Computed values

Q: What does r²SCAN+rVV10//rev-vdW-DF2 give for the reaction Mo(acac)* + O* → Mo(CH3C(O)CHC(CH2)O)* + OH* on Mo(111) (acac: acetylacetonate) (remark: the same calculation in rev-vdW-DF2 missed its lab check)?
A: The E_a relative to separately adsorbed reactants is 0.82 eV.

Q: What does optB88-vdW//rev-vdW-DF2 give for the reaction of Ru(acac)2* with H* to form Ru(acac)* and Hacac* on the Ru(0001) surface (Hacac: acetylacetone (enol), acac: acetylacetonate) (remark: the same calculation in rev-vdW-DF2 missed its lab check; the saddle is only one stage's, and another may be higher; DFT didn't follow the whole path)?
A: The E_a relative to separately adsorbed reactants is 1.80 eV.